Computed values

elementary step C2* → 2C* on the (0001) facet of Ru by optB88-vdW//rev-vdW-DF2 (remark: not checked against measurements) → reaction energy (each species adsorbed separately) -0.73 eV
gas-phase dissociative ionization e⁻ + Ru(C4H6)(CO)2 → Ru(CO)2⁺ + 1,3-C4H6 + 2 e⁻, ligand: butadiene by r²SCAN-D4//ωB97X-D3(BJ) (remark: not checked against measurements) → thermochemical threshold energy at 0 K 10.38 eV
CH3NH adsorbed on Si-terminated C49-TiSi2(021) (axes a < c < b) by optB88-vdW//rev-vdW-DF2 (remark: the same calculation in rev-vdW-DF2 missed its lab check) → formation energy (against CH4(g), NH3(g) and H2(g)) -0.52 eV
interstitial C at the Σ3 (111)[1-10] symmetric tilt grain boundary in bcc W, one C atom per 0.17 nm² of boundary, pulled along its normal at 0 K with the lateral lattice held, 30-site bicrystal 4.5 Å across at its narrowest with boundaries 14 Å apart, strain counted from the clean bicrystal's length, tension positive by RPBE (remark: a rearranged structure's, as it has already given way in part) → normal stress (at 15% strain) 33.0 GPa, normal stress (at 18% strain) 36.7 GPa, normal stress (at 21% strain) 39.8 GPa, normal stress (at 24% strain) 42.2 GPa, normal stress (at 25.5% strain) 43.1 GPa, normal stress (at 26.25% strain) 43.4 GPa
zircon-type HfO4Si, oxygen divacancy, q = +1, S = 1/2, approximately C_2v symmetry by DFT-HSE06 → net spin on all the Hf atoms 0.30 electrons, net spin on all the O atoms 0.28 electrons, net spin on all the Si atoms 0.41 electrons
alpha-Al2O3, complex formed by a hydrogen interstitial and an oxygen self-interstitial, charge 0, spin 1/2, about C1 symmetry, nucleus: O with 4 Al at 1.83 to 2.04 Å, 3.81 Å from the atom with the most spin by r²SCAN on HSE06 geometries (remark: this charge is never the stable one) → quadrupole coupling eQVzz/h of ¹⁷O 2.42 MHz, net spin on the atom (in its Voronoi cell) 0.027 electrons
(010) surface of antipolar orthorhombic (Pbca) Hf0.5Zr0.5O2, long axis a, with water at a chemical potential of -1.0 eV from a free molecule's energy at 0 K, lowest termination found by r²SCAN+rVV10 (remark: this method missed its lab check) → surface energy 1.20 J/m²
Cd3Lu (No. 63), r2SCAN-optimized geometry with lattice parameters c < a < b by r²SCAN + Boltzmann transport with a constant mean free path (remark: not checked against measurements) → transverse orbital magnetoresistance Δρ/ρ (averaged over three axes, with field times mean free path at 100 T nm) 2.4 %, transverse orbital magnetoresistance Δρ/ρ (averaged over three axes, with field times mean free path at 1000 T nm) 51 %, longitudinal orbital magnetoresistance Δρ/ρ (averaged over three axes, with field times mean free path at 100 T nm) 0.95 %, longitudinal orbital magnetoresistance Δρ/ρ (averaged over three axes, with field times mean free path at 1000 T nm) 16 %
amorphous In-Ga-Zn oxide (In:Ga:Zn = 1:1:2), O atom (neighbours Ga at 1.82 Å (which has 4 O), Zn at 1.90 Å (5 O), Zn at 2.03 Å (4 O), Zn at 2.22 Å (5 O)), defect-free, quenched sample 4, 1 eV broadening, energy scale calibrated to ZnO's measured peak by r²SCAN with half a core hole (remark: such values missed their lab check; a learned potential made the glass) → onset of the O K-edge absorption (where the cross-section reaches 0.25 Mb) 532.32 eV, centroid of the O K-edge absorption (over 528 to 548 eV) 539.32 eV, peak energy of the O K-edge absorption (1st of 4 peaks) 535.5 eV, peak energy of the O K-edge absorption (2nd of 4 peaks) 538.3 eV, peak energy of the O K-edge absorption (3rd of 4 peaks) 540.3 eV, peak energy of the O K-edge absorption (4th of 4 peaks) 543.6 eV
In-Ga-Zn oxide (amorphous, 4:1:1 metal atomic ratio), In atom (bonded to 6 O; 3.04 Å from the defect) at interstitial H (charge +1; as a hydroxyl; nearest metals In at 2.7 Å, In at 2.7 Å, In at 2.8 Å, In at 3.0 Å and In at 3.1 Å) by HSE06 on r²SCAN geometries (remark: such values missed their lab check, which had only other elements; a learned potential made the glass; the structure isn't a minimum in HSE06; includes a lasting rearrangement of the glass) → quadrupole coupling C_Q of ¹¹⁵In 279 MHz
beta-N4Si3, magnesium replacing silicon, charge 0, Cs symmetry, local vibrational mode: the highest of 6, mostly of atoms other than the defect's Mg by PBEsol at r²SCAN's lattice (remark: may lie within the host's longitudinal optical band) → harmonic wavenumber 1156 cm-1
wurtzite AlN alloyed with Zn and Si at 8.33% and 8.33% of the cation sites, respectively, (0001) film, equibiaxial strain +2%, one SQS realization, cell contents Al40Zn4Si4N48 by r²SCAN+rVV10 (remark: not checked against measurements) → lattice constant a 3.163 Å, lattice constant c 4.929 Å
gas-phase dissociative electron attachment e⁻ + SnMe2(NH2) → SnMe(NH2)⁻ + CH3 by B2GP-PLYP-D3(BJ)//ωB97X-D3(BJ) (remark: not checked against measurements) → thermochemical threshold energy at 0 K 0.84 eV
the gas-phase dissociation SiH(OMe)3 → Si(OMe)3 + H by r²SCAN-D4//ωB97X-D3(BJ) (remark: not checked against measurements) → bond dissociation energy at 0 K 3.89 eV
reaction Al(CH3CH(CH2)CH3)(Me-amd)* → Al(Me-amd)* + CH3CH(CH2)CH3* on Al-terminated θ-CuAl2(001), Me-amd: N,N'-dimethylacetamidinate by rev-vdW-DF2 → Al-C distance in the transition state (breaking bond) 2.49 Å, magnitude of the transition state's imaginary frequency (rigid slab) 47 cm-1, net Bader charge on the adsorbate in the transition state -1.70 e, zero-point correction to the forward barrier -0.03 eV
nitrogen–hafnium neutral-atom pair in isolation, lowest-energy state found, with respect to the isolated atoms by scalar-relativistic Hartree-Fock (remark: not checked against measurements; lacks spin-orbit coupling, which matters here) → interaction energy (0.8 Å apart) 134.6 eV, interaction energy (0.9 Å apart) 77.14 eV, interaction energy (1 Å apart) 44.02 eV, interaction energy (1.1 Å apart) 24.68 eV, interaction energy (1.2 Å apart) 13.18 eV, interaction energy (1.3 Å apart) 6.286 eV
Mo (No. 229), substrate-free layer, 1.37 nm thick, parallel to the (111) plane, [1-21] transport, 15 ML slab, 300 K by RPBE on rescaled r²SCAN geometries (remark: not checked against measurements) → ballistic conductance per width (Fermi level shifted by -0.2 eV) 10.7 G₀/nm, ballistic conductance per width (Fermi level shifted by -0.1 eV) 9.67 G₀/nm, ballistic conductance per width (Fermi level shifted by +0.1 eV) 7.80 G₀/nm, ballistic conductance per width (Fermi level shifted by +0.2 eV) 7.65 G₀/nm
scandium–iodine neutral-atom pair in isolation, CM-frame energies, classical scattering off the repulsive wall of the lowest electronic state found by scalar-relativistic LDA (remark: not checked against measurements) → momentum-transfer cross section (at 100 eV) 4.89 Å², momentum-transfer cross section (at 300 eV) 2.92 Å², momentum-transfer cross section (at 1000 eV) 1.47 Å², momentum-transfer cross section (at 3000 eV) 0.740 Å²
Si0.5Ge0.5(100)-(2×1), with one Cl on each dimer atom, after adsorbing 3.3 O per nm², 1.23 nm² cell by r²SCAN+rVV10 (remark: a rebuilt layer, which a real surface needn't reach; one random arrangement of the alloy; this method missed its lab check on level shifts) → shift of the vacuum level from the unmodified surface (against the potential deep in the slab) 0.00 eV
LuSi (No. 63), Si-rich by 0.2 at.% by PBEsol + transition-state theory with r²SCAN vibrations (remark: the same calculation in r2SCAN missed its lab check on diffusion in compounds; a lower path may exist) → Arrhenius activation energy at 300 °C of the net-transport (not tracer) diffusivity of Si (along b) 2.76 eV, log10 of the net-transport (not tracer) diffusivity of Si in cm²/s at 100 °C (along b) -42.8, log10 of the net-transport (not tracer) diffusivity of Si in cm²/s at 300 °C (along b) -29.9, log10 of the net-transport (not tracer) diffusivity of Si in cm²/s at 400 °C (along b) -26.2
benzotriazole adsorbed on bare TiN(100), non-dissociative adsorption, θ = 0.86 nm⁻² by rev-vdW-DF2 (remark: the same calculation in r2SCAN+rVV10 missed its lab check; the program warned about an electronic state) → adsorption energy (negative if bound) -1.42 eV
4H-SiC with SiO2 films on its polar faces (model 2), Si atom (bonded to 4 C at 1.84 to 1.92 Å; 1.8 Å from the defect's centre; 1.3 Å into the 4H-SiC from the interface at the C face (000-1) of 4H-SiC) at a C dangling bond (backed by three Si) (charge 0; spin moment 1 μB; 0.9 Å into the 4H-SiC from the interface at the C face (000-1) of 4H-SiC) in a stack by HSE06 ΔSCF (remark: atoms' shifts narrowly missed their lab check; one small model of the interface; the mean of any spin-split line; the frozen core made Si's shifts 12% too large in test molecules) → core-level Si 2p binding-energy shift (relative to the same atom without the defect) -0.01 eV
NiSi2 (No. 225), randomly distributed C interstitials, 12.1 defects per 100 lattice sites by DFT-PBEsol (remark: the lattice partly rebuilt itself on relaxing; a cell changed shape, which a film might not allow) → root-mean-square displacement of the atoms from their lattice sites 0.54 Å, largest principal strain against the perfect crystal at equal volume (in any cell, uncertain by up to 2 points) 4.8 %, mean number of Si neighbors of an interstitial 3.2, mean number of Ni neighbors of an interstitial 1.2
B-O5Ta2, boron replacing tantalum by DD-RSH-CAM (remark: this charge state isn't settled) → distance from the B atom to its nearest neighbour, O (charge +4) 1.46 Å, displacement of the B atom from the lattice site (charge +4) 1.66 Å, distance from the B atom to its nearest neighbour, O (charge +3) 1.35 Å, displacement of the B atom from the lattice site (charge +3) 1.46 Å, distance from the B atom to its nearest neighbour, O (charge +1) 1.42 Å, displacement of the B atom from the lattice site (charge +1) 1.03 Å
bcc Mo(110) / D513 Ni2Al3(11-20) junction, written bottom/top, 9:2 surface unit cells matched, mismatch strain up to 1.9%, each crystal twisted by 12° from the previous one (close-packed rows) by DFT-r2SCAN (remark: this method missed its lab check; an idealized interface) → work of adhesion (between the lower Mo and the upper Ni2Al3) 3.69 J/m²
sinoite (N2OSi2), vacant silicon site, charge +1, spin 1/2, about C1 symmetry, nucleus: N with 3 Si at 1.72 Å, 2.77 Å from the atom with the most spin by r²SCAN on HSE06 geometries (remark: the state is in doubt; in a test radical the isotropic part was over 25% off the all-electron value) → isotropic ¹⁴N hyperfine coupling a 0.25 MHz, axial ¹⁴N hyperfine coupling b (A∥ = a + 2b) 1.08 MHz
dissociation of WHF4 into WHF3 and F in the gas phase by CCSD(T)//ωB97X-D3(BJ) (remark: not checked against measurements) → bond dissociation energy at 0 K 4.88 eV
HfO2 (Pca21), interstitial Ti by r²SCAN with HSE06 band edges (remark: a lower state may be missing) → highest stable charge 4 e, lowest stable charge -2 e
single Al atom on unsupported pristine trigonal-prismatic (1H) monolayer MoS2 at 6% equibiaxial tensile strain, at the saddle point for penetration through the sheet by r²SCAN+rVV10 → deformation energy of the sheet 4.45 eV
α-quartz GeO2, zinc interstitial by DFT-r2SCAN → distance from the Zn atom to its nearest neighbour, O (charge +2) 1.97 Å, distance from the Zn atom to its nearest neighbour, O (charge 0) 1.83 Å
Sr-doped m-HfO2 (P21/c), 3.12 cat% Sr, with 1.56% compensating O vacancies, film constrained in plane to the (111) net of the polar phase, biaxially strained by 0%, own lowest-energy orientation, alloy modeled by one Hf31SrO63 SQS by DFT-r2SCAN (remark: not checked against measurements; the monoclinic phase is strongly distorted) → mean static permittivity (at fixed strain) 25.6, static permittivity normal to the film (at fixed strain, with its long axis at about 55° to the film's normal, its twofold axis at about 55° to the film's normal and the normal within its acute angle) 20.6, mean optical permittivity 4.48, lowest principal static permittivity (at fixed strain) 15.7, middle principal static permittivity (at fixed strain) 22.9, highest principal static permittivity (at fixed strain) 38.2
orthorhombic Hf0.5Zr0.5O2(100) on amorphous SiO2, Zr atom (bonded to 6 O at 1.99 to 2.20 Å; 2.4 Å from the defect's centre; 3.8 Å into the orthorhombic Hf0.5Zr0.5O2 from the interface) at an O vacancy (charge +2; 3.0 Å into the orthorhombic Hf0.5Zr0.5O2 from the interface) in a stack by HSE06 ΔSCF (remark: atoms' shifts narrowly missed their lab check; one small model of the interface; the alloy is an ordered stand-in) → core-level Zr 3d binding-energy shift (relative to the same atom without the defect) 0.46 eV